compound  symmetry  system  functional  remark  result
NaAlI4  Pnma  (011) surface, ending in I over I and I  r2SCAN+rVV10  -  mean of the two principal surface stresses (tension positive) 0.0 N/m
LaGaOSe2  Pca21  (100) surface, ending in half a plane of O over Ga  DFT-r2SCAN  -  mean of the two principal surface stresses (tension positive) 0.5 N/m
CdIn4P4Se  R3m, #160  C replacing P, site 3a at 0 0 0.25, in the growth that favours it most  r2SCAN+rVV10 with HSE06 band edges  -  defect formation energy at the valence band maximum (q = 0) 2.75 eV; defect formation energy at the valence band maximum (q = -1) 2.80 eV
Zr2Cr4Si5  Ibam  neutral Zr vacancy, Zr-rich  DFT-r2SCAN  -  E_f (unrelaxed) 3.43 eV; change in net magnetisation 0.1 Bohr magnetons
L21 Pd2TiIn(111) surface  -  a half-occupied layer of In termination above Pd  DFT-r2SCAN  -  surface energy σ 1.57 J/m2
stannite-type Cu2CdSiTe4  -  In replacing Cd  DFT-HSE06  -  E(1+/0) - E_VBM 1.15 eV; E_CBM - E(1+/0) 0.15 eV; E(0/1-) - E_VBM 1.21 eV; E_CBM - E(0/1-) 0.09 eV
LiCrSi2O6  P21/c  (100) surface, ending in half a plane of O over LiCr, O, 2 O, Si, Si, 2 O, O, LiCr, 2 O and O, from the bulk band edges  DFT-HSE06  -  E_vac − E_VBM 8.27 eV
C-type Y2O3  -  complex formed by Al replacing Y and Si replacing Y  DFT-HSE06  some electrons of Al_Y–Si_Y(-2) may be the host's own  net spin magnetic moment ms at defect charge -2 1 Bohr magnetons
alpha-KHF2  -  F monovacancy, in the growth that favours it most  r2SCAN with HSE06 band edges  -  defect formation energy with EF halfway between the VBM and CBM 0.71 eV
V2WO8  Cm  interstitial V, in the growth that favours it most  r2SCAN with HSE06 band edges  further charges may be stable  defect formation energy with EF halfway between the VBM and CBM -3.15 eV
α-V2O5  Pmmn, #59  Co replacing vanadium, in the growth that favours it most  r2SCAN+rVV10 with HSE06 band edges  further charges may be stable  defect formation energy at the valence band maximum (q = +4) -2.54 eV; defect formation energy at the valence band maximum (q = +3) -1.88 eV; defect formation energy at the valence band maximum (q = +2) -0.53 eV; defect formation energy at the valence band maximum (q = +1) 1.32 eV; defect formation energy at the valence band maximum (q = 0) 2.78 eV; defect formation energy at the valence band maximum (q = -1) 4.87 eV
yttrium copper selenide (YCuSe2)  C2/m, #12  Ni replacing Cu  r2SCAN with HSE06 band edges  -  emission bandwidth at 300 K for hole capture by a center of charge -1 0.26 eV